Computed values

Task: estimate the PBE result for a neutral chlorine-site vacancy in rhombohedral BaHfCCl [No. 160] (supercell of 28 atoms).
Answer: DOS within ~0.4 eV of EF 0.416 states/eV per atom

Task: estimate the PBEsol result for neutral silicon on the nickel site in rhombohedral CoNiSi₄ [No. 166] (supercell of 24 atoms).
Answer: DOS within ~0.4 eV of EF 0.267 states/eV per atom

Q: What does r2SCAN give for neutral iron on the cobalt site in rhombohedral Fe₂Co [No. 155] (supercell of 24 atoms)?
A: The DOS within ~0.4 eV of EF is 1.428 states/eV per atom.

Task: estimate the PBEsol result for a neutral zirconium-site vacancy in trigonal Hf₂Zr₂CN₃ [No. 164] (supercell of 32 atoms).
Answer: DOS within ~0.4 eV of EF 0.255 states/eV per atom

Q: What does r2SCAN give for phosphorus replacing sulfur in thiospinel NiCo₂S₄ (6.25% P-doped)?
A: The DOS within ~0.4 eV of EF is 0.547 states/eV per atom.

Task: estimate the PBEsol result for a neutral Ru vacancy in TiRuO4 [P-421m] (24-atom cell) (remark: doubtful: the average over energy may be far from the value at the Fermi level itself, and can even change the other way).
Answer: DOS within ~0.4 eV of EF 0.509 states/eV per atom

Q: What does RPBE give for Zn [Fm-3m]?
A: The DOS within ~0.4 eV of EF is 0.319 states/eV per atom.

Task: estimate the LDA result for a neutral single vacancy in cubic Ag [No. 225] (supercell of 27 atoms) (remark: doubtful).
Answer: DOS within ~0.4 eV of EF 0.334 states/eV per atom

Task: estimate the rev-vdW-DF2 result for orthorhombic Nb₂AsP [No. 44] (-0.75% (001) epitaxial strain, {001} in tetragonal indexing).
Answer: DOS within ~0.4 eV of EF 0.285 states/eV per atom

Task: estimate the PBEsol result for manganese replacing titanium in tetragonal HfTiC₂ [No. 123] (25% Mn-doped) (remark: doubtful: the average over energy may be far from the value at the Fermi level itself, and can even change the other way).
Answer: DOS within ~0.4 eV of EF 0.189 states/eV per atom

Task: estimate the r2SCAN result for a neutral Al vacancy (next to 2 Cu and 5 Pt) in Pt3CuAl4 [R3] (32-atom cell) (remark: doubtful).
Answer: DOS within ~0.4 eV of EF 0.154 states/eV per atom

Task: estimate the PBE result for a neutral C-on-Ge antisite (site 2 of 2) in Si3CGe2 [P3m1] (24-atom cell).
Answer: DOS within ~0.4 eV of EF 0.119 states/eV per atom